Calculations on a surface Zr atom (bonded to 6 O, and to Cl of the adsorbate; 1.6 Å below the adsorbate-free surface's top heavy atom) beside reacted Cl2 (split into Cl (on Zr) and ClHO (with OH from the slab, on Zr)) on (-111)-oriented monoclinic ZrO₂ after surface hydroxylation (4.5 × 10¹⁴ OH/cm² in bridging sites) (surface coverage 0.75 nm⁻²) with PBEsol ΔSCF on r2SCAN+rVV10 geometries (remark: its lab check passed, but had no case like this; other products may be lower; less sure for a transition metal in a compound) yield a Zr 3d5/2 relative binding energy (substrate line set to zero) of -0.28 eV. Calculations on a Zr atom (in C6H18N3Zr; bonded to 3 N, and to 3 O of the surface) of reacted ZrCp(NMe2)3 (split into C6H18N3Zr (on Al and O) and C5H5 (on Al)) on clean α-Al₂O₃(0001) (surface coverage 0.73 nm⁻²) with HSE06 ΔSCF on r2SCAN+rVV10 geometries (remark: not checked against measurements; other products may be lower; less sure, as electrons probably drifted into a level that the hole pulls down; less sure for a transition metal in a compound) yield a core-level Zr 3d5/2 binding-energy shift (relative to Zr bonded to 3 N and 5 C in gaseous ZrCp(NMe2)3) of 1.44 eV.